Calculated properties

SrIn2 (P4/nmm) by DFT (PBEsol) (remark: doubtful: two programs disagree under PBEsol) -> c-axis resistivity scaling figure of merit (ρ_0λ) 101.2 10⁻¹⁶ Ω m²
SnCuZr (P-6m2, no. 187), in the ZrCuGa lattice by DFT (r2SCAN) -> c-axis resistivity scaling figure of merit (ρ_0λ) 25.38 10⁻¹⁶ Ω m²
NiPdBaSi (R3m, no. 160), in the BaPdNiGa lattice by DFT (r2SCAN) -> c-axis resistivity scaling figure of merit (ρ_0λ) 156.0 10⁻¹⁶ Ω m²
WMoTa2C2 (P3m1, no. 156) by DFT (r2SCAN) -> c-axis resistivity scaling figure of merit (ρ_0λ) 11.48 10⁻¹⁶ Ω m²
ScRuCoP2 (I-4m2) by DFT (r2SCAN) -> c-axis resistivity scaling figure of merit (ρ_0λ) 9.987 10⁻¹⁶ Ω m²
Y2Ga2Se (R-3m) by DFT (r2SCAN) -> c-axis resistivity scaling figure of merit (ρ_0λ) 28.71 10⁻¹⁶ Ω m²
ZnRuLaB2 (I-4m2, no. 119) by DFT (r2SCAN) -> c-axis resistivity scaling figure of merit (ρ_0λ) 17.16 10⁻¹⁶ Ω m²
hcp Rh (P6_3/mmc, no. 194), under 8 GPa by r²SCAN+rVV10 -> c-axis resistivity scaling figure of merit (ρ_0λ) 2.639 10⁻¹⁶ Ω m²
MgScTi (P4/nmm), on the lattice of MgScZr by DFT (PBEsol) -> c-axis resistivity scaling figure of merit (ρ_0λ) 29.61 10⁻¹⁶ Ω m²
CuAu5 (P-62m, no. 189) by DFT (r2SCAN) -> c-axis resistivity scaling figure of merit (ρ_0λ) 9.402 10⁻¹⁶ Ω m²
LuPd2Ga2 (I4/mmm), on the lattice of LuPd2Si2 by DFT (PBEsol) -> c-axis resistivity scaling figure of merit (ρ_0λ) 11.95 10⁻¹⁶ Ω m²
AlCuHf (P4/nmm, no. 129), in the HfCuSn lattice by DFT (r2SCAN) (remark: doubtful: two programs disagree under PBEsol) -> c-axis resistivity scaling figure of merit (ρ_0λ) 27.55 10⁻¹⁶ Ω m²
Ga3Rh2Ni (P4/mmm, no. 123), in the IrRh2Ga3 lattice by DFT (r2SCAN) -> c-axis resistivity scaling figure of merit (ρ_0λ) 11.07 10⁻¹⁶ Ω m²
AlIn2Sc (P4/mmm, no. 123), in the YIn2Al lattice by DFT (r2SCAN) -> c-axis resistivity scaling figure of merit (ρ_0λ) 13.17 10⁻¹⁶ Ω m²
Nb2Si (I4/mcm, no. 140) by DFT (r2SCAN) -> c-axis resistivity scaling figure of merit (ρ_0λ) 13.42 10⁻¹⁶ Ω m²
LaPt2Al2B (P4/mmm) by DFT (PBEsol) -> c-axis resistivity scaling figure of merit (ρ_0λ) 23.34 10⁻¹⁶ Ω m²
Ti2C (P42/mnm), on the lattice of Zr2C by DFT (PBEsol) -> c-axis resistivity scaling figure of merit (ρ_0λ) 10.11 10⁻¹⁶ Ω m²
Ag2ZnGa (I-4m2) by DFT (r2SCAN) (remark: doubtful) -> c-axis resistivity scaling figure of merit (ρ_0λ) 14.07 10⁻¹⁶ Ω m²
Ru3WSi2 (P4/mmm, no. 123) by DFT (r2SCAN) -> c-axis resistivity scaling figure of merit (ρ_0λ) 26.77 10⁻¹⁶ Ω m²
ZnRuNb (P6_3/mmc, no. 194) by DFT (r2SCAN) -> c-axis resistivity scaling figure of merit (ρ_0λ) 6.067 10⁻¹⁶ Ω m²
Ag3Pd2La (P6/mmm, no. 191) by DFT (r2SCAN) -> c-axis resistivity scaling figure of merit (ρ_0λ) 16.62 10⁻¹⁶ Ω m²
CaCu2GaGe (I4mm) by DFT (r2SCAN) -> c-axis resistivity scaling figure of merit (ρ_0λ) 9.586 10⁻¹⁶ Ω m²
GaTiAs (P4/nmm, no. 129) by DFT (PBEsol) -> c-axis resistivity scaling figure of merit (ρ_0λ) 10.79 10⁻¹⁶ Ω m²
Ba2PtAl2 (R-3m) by DFT (r2SCAN) -> c-axis resistivity scaling figure of merit (ρ_0λ) 22.47 10⁻¹⁶ Ω m²